* cubic Pt in Fm-3m, cubic, F<sub>i</sub> diffusion, HF/H<sub>2</sub> atmosphere at 1 bar per gas, treated as a dilute solid solution with no compound precipitation: RPBE + harmonic transition-state theory on rescaled r2SCAN geometries and vibrations (remark: not checked against measurements; run without spin, though r2SCAN would give the crystal moments) common logarithm of the permeability coefficient in atoms per metre per second at 100 °C -61.5, common logarithm of the permeability coefficient in atoms per metre per second at 400 °C -25.9, common logarithm of the permeability coefficient in atoms per metre per second at 800 °C -9.4
* La-doped HfO<sub>2</sub>/SiO<sub>2</sub>/Si(001), O atom (bonded to 2 Si at 1.62 to 1.64 Å with an angle of 141°; 3.0 Å into the amorphous SiO2 from the Si/SiO2 interface at the channel's lower face) in a stack: HSE06 ΔSCF (remark: atoms' shifts narrowly missed their lab check; one small model of the interface) O 1s XPS chemical shift referenced to the mean line in the interior of the amorphous SiO<sub>2</sub> above the channel -0.05 eV
* hexagonal La2O3 in P-3m1, interstitial H next to interstitial O, charge +1, on the O site with 6 La at 2.73 Å, atom: O with 1 O at 1.47 Å and 4 La at 2.46 to 3.13 Å, bonded to the defect's own O: HSE06 ΔSCF on r2SCAN geometries (remark: such values missed their lab check) oxygen 1s core-electron binding energy minus its value at the same site in the defect-free lattice 3.17 eV, ΔE<sub>B</sub>(O 1s) relative to the perfect-crystal O site average 2.91 eV
* rhombohedral ZnInGaO<sub>4</sub> in R3m, rhombohedral, Ca<sub>Zn</sub>, ordered structure, neutral charge state: DFT-PBEsol (remark: its small supercell probably lowers the symmetry) d(Ca–O) to the closest O atom 2.15 Å, k<sub>stretch</sub>(Ca–O) for the nearest O 7.0 eV/Å², d(Ca–O) for the 2nd–4th nearest O atoms 2.19 Å, bond-stretching force constant between calcium and each of its 2nd to 4th closest oxygen atoms 6.2 eV/Å², Ca–O distance (5th nearest O atom) 2.41 Å, spring constant along the line from calcium to the 5th closest oxygen atom 1.3 eV/Å²
* wurtzite-structure GaN with 41.7% of its cation sites occupied by Gd, no applied stress, one SQS realization with cell contents Ga<sub>28</sub>Gd<sub>20</sub>N<sub>48</sub>, uniformly poled (one domain): r2SCAN+rVV10 (remark: not checked against measurements) piezoelectric stress coefficient e<sub>33</sub> 1.67 C/m², piezoelectric stress coefficient e<sub>31</sub> -0.63 C/m², piezoelectric stress coefficient e<sub>15</sub> -0.39 C/m², effective thin-film piezoelectric coefficient e<sub>31</sub>,f -1.60 C/m²
* the gas-phase dissociative ionization e⁻ + NH → N + H⁺ + 2 e⁻: r2SCAN-D4//ωB97X-D3(BJ) (remark: not checked against measurements) reaction threshold energy from thermochemistry at 0 K 17.03 eV
* a free-standing (101) film of 6 cation layers cut from tetragonal (P42/nmc) HfO2, indexed on a 3.6 × 3.6 × 5.2 Å cell, bare, doped with 1 Y for Hf and 1 interstitial H per 45 Å² cell, dopants in the outermost cation layer: LDA on r2SCAN+rVV10 geometries (remark: the same calculation in r2SCAN+rVV10 missed its lab check; the doped film is only metastable; the doped film is only metastable with the dopants in the middle) dopant segregation energy E<sub>seg</sub> referenced to the film's middle layers (negative when segregation is favoured) -2.275 eV per Y
* S-site-doped 2H-MoS<sub>2</sub> (P63/mmc) with an atomic ratio P/(S + P) of 2.08% (7.7×10²⁰ cm⁻³), periodically doped bulk layered solid, neutral dopants, cell held at the pristine r2SCAN+rVV10 size and shape, no spin-orbit interaction: HSE06 on r2SCAN+rVV10 geometries (remark: not checked against measurements) shift of the valence band maximum on doping, referenced to the host atomic cores 0.174 eV, Bloch spectral weight of the VB edge 93 %, proportion of the VBM wavefunction residing on P 4.0 %, shift of the conduction band minimum on doping, referenced to the host atomic cores 0.025 eV, Bloch character retained by the conduction band edge 98 %, proportion of the CBM wavefunction residing on P 0.1 %
* vacant O site in a stack of non-crystalline Al<sub>2</sub>O<sub>3</sub> between Mo(110) contacts, interface 2, a-Al<sub>2</sub>O<sub>3</sub> side, 7.3 Å from the electrode's surface plane, site bonded to 3 Al, 8.9×10¹³ /cm²: DFT-HSE06 (remark: one site in one model; not checked against measurements) defect formation energy, E<sub>F</sub> set by the metal electrode, μ from the total energy of the O<sub>2</sub> molecule 5.87 eV, energy cost of moving oxygen from this site to an interstitial site deep in the electrode (negative when favourable) 5.46 eV, E(O moved to nearer interface) − E(O at this site) 2.14 eV
* wurtzite-structure Al<sub>0.75</sub>Sc<sub>0.25</sub>N with 4.17% of its cation sites occupied by In, zero external stress, random alloy modelled by one Al<sub>34</sub>Sc<sub>12</sub>In<sub>2</sub>N<sub>48</sub> SQS: DFT-HSE06 ε<sub>⊥</sub>^S (static, E ⊥ c) 9.03, ε<sub>33</sub>^S (static) 11.86
* Ta2N in P-31m, W migration by the vacancy mechanism, on Ta's site, paired with a vacancy of Ta: PBEsol on r2SCAN geometries (remark: not checked against measurements) E<sub>b</sub>(solute–vacancy), with E<sub>b</sub> > 0 for attraction 0.21 eV
* adlayer of iPr-amd on Co(0001), 1.33 nm² cell, iPr-amd: N,N'-diisopropylacetamidinate: RPBE//rev-vdW-DF2 (remark: not checked against measurements; at best metastable in rev-vdW-DF2; a forced packing, past saturation; the program warned about an electronic state) mean formation energy per adsorbate at 3.0 per nm², referenced to CH<sub>4</sub>(g), NH<sub>3</sub>(g) and H<sub>2</sub>(g) 12.31 eV
* CH<sub>3</sub>I* on Ni(111): rev-vdW-DF2 (remark: this method missed its lab check on binding energies) adsorption Gibbs free energy ΔG<sub>ads</sub>(T, p) at T = 200 °C and p = 10 Pa, harmonic approximation 0.13 eV, adsorption Gibbs free energy ΔG<sub>ads</sub>(T, p) at T = 300 °C and p = 10 Pa, harmonic approximation 0.35 eV, adsorption Gibbs free energy ΔG<sub>ads</sub>(T, p) at T = 400 °C and p = 10 Pa, harmonic approximation 0.56 eV
* the gas-phase dissociation Ta(NMe2)5 → Ta(NMe2)4 + NMe2: B2GP-PLYP-D3(BJ)//ωB97X-D3(BJ) (remark: not checked against measurements) bond dissociation energy (BDE) at 0 K 3.05 eV
* BCl3 adsorbed on fluorinated α-Al2O3(0001), with 15.3 bridging F per nm², coverage 0.73 per nm², intact: RPA@PBEsol//r2SCAN+rVV10 (remark: not checked against measurements) adsorption energy E<sub>ads</sub> (negative = exothermic) -0.20 eV
* O vacancy near the interface in Hf<sub>0.5</sub>Zr<sub>0.5</sub>O<sub>2</sub>/SiO<sub>2</sub>/Si(001), 2.6 Å into the amorphous SiO2 from interface 3, the second interface of SiO2 with Hf0.5Zr0.5O2, at a site bonded to 1 Hf + 1 Si: DFT-r2SCAN (remark: one site in one model; shallow levels aren't counted) charge state of lowest formation energy with E<sub>F</sub> at the silicon valence band edge 1 e, stable charge state at the Si CBM 0.00 e
* L12 ZrRh<sub>3</sub> in Pm-3m, cubic: DFT-r2SCAN (remark: not checked against measurements) total EPC strength λ 0.435, transport electron-phonon coupling constant λ<sub>tr</sub> 0.432, logarithmic mean phonon energy, ω<sub>log</sub> 18.5 meV
* a-InGaO (In:Ga = 1:2), 12 non-hydroxyl O atoms (those within 4 Å of the defect) at interstitial H (charge -1; as a hydroxyl; nearest metals Ga at 2.5 Å, In at 2.6 Å, Ga at 2.6 Å, In at 2.8 Å and Ga at 2.9 Å): DFT-r2SCAN (remark: not checked against measurements; a learned potential made the glass; metals trap two of the electrons, and in HSE06 such forms are almost never as stable as charge +1; includes a lasting rearrangement of the glass; without the cell's charged background, about 0.2 eV higher per unit of positive charge) initial-state contribution to the mean oxygen 1s binding-energy shift from the same atoms in the absence of the defect -0.24 eV
* gas-phase dissociative ionization e⁻ + WF6(SMe2) → WF6⁺ + Me2S + 2 e⁻: ωB97M-V//ωB97X-D3(BJ) (remark: not checked against measurements) reaction threshold energy from thermochemistry at 0 K 13.94 eV
* hydroxylated monoclinic HfO<sub>2</sub>(-111) surface (2.3 terminal OH/nm², 2.3 bridging OH/nm²), surface Hf atom (bonded to 6 O, and to N of the adsorbate; 1.8 Å below the adsorbate-free surface's top heavy atom) beside intact adsorbed HNMe2, adsorbed at a surface density of 0.76 × 10¹⁴ per cm²: r2SCAN+rVV10 min. Hf-O bond distance 2.08 Å, longest Hf-O bond distance 2.25 Å, substrate–adsorbate bond distance d(Hf–N) 2.43 Å
* an intermediate of the gas-phase oxidative addition Rh(acac)(CO) + CH4 → RhH(acac)(CH3)(CO), singlet, with both the old and the new bonds; acac: acetylacetonate: ωB97X-D3(BJ) relative entropy at 298 K and 1 bar (vs. separated reactants) -128.1 J/(mol K), sum of Hirshfeld atomic charges Σq over the fragment from reactant 1 -0.07 e
* conversion of surface-bound cyclo[C(CC)CCC(CH)CHCH] to cyclo[C(C)CCC(CC)CHCH] by O adatoms, with OH* as co-product, on Ru(10-15): harmonic transition-state theory on r2SCAN+rVV10//rev-vdW-DF2 (remark: the same calculation in rev-vdW-DF2 missed its lab check on barriers) lg(k<sub>f</sub>/s⁻¹) at 200 °C, site-normalised, unit coverages -5.3, lg(k<sub>f</sub>/s⁻¹) at 300 °C, site-normalised, unit coverages -2.0, lg(k<sub>f</sub>/s⁻¹) at 400 °C, site-normalised, unit coverages 0.3, common logarithm of the rate constant of the back reaction in s⁻¹ per site, at 300 °C and unit coverages 2.1
* reaction MoCp(CO)2(NO)* → Mo(CO)2(NO)* + (Cp)* on Mo(111): harmonic transition-state theory on r2SCAN+rVV10//rev-vdW-DF2 (remark: the same calculation in rev-vdW-DF2 missed its lab check on barriers; it probably has a faster way to split) log₁₀ of the forward rate constant k<sub>f</sub> (s⁻¹) at 200 °C 5.5, log₁₀ of the forward rate constant k<sub>f</sub> (s⁻¹) at 300 °C 6.9, log₁₀ of the forward rate constant k<sub>f</sub> (s⁻¹) at 400 °C 8.0, common logarithm of the rate constant of the back reaction in s⁻¹ per site, at 300 °C and unit coverages 3.9, log10 of the reactive uptake coefficient per gas-surface collision at T = 300 °C 0.0
* Ru_6 on β-Si<sub>3</sub>N<sub>4</sub>(10-10) (4.5 NH<sub>2</sub> nm⁻² and 4.5 NH nm⁻²), best structure from the search, no reaction with the substrate: r2SCAN+rVV10 (remark: this method missed its lab check; may include a change of the surface itself; an atom lies within the surface; rests on an intact structure that is metastable against reacting with the surface) E<sub>detach</sub> (one atom to an isolated adatom) 3.52 eV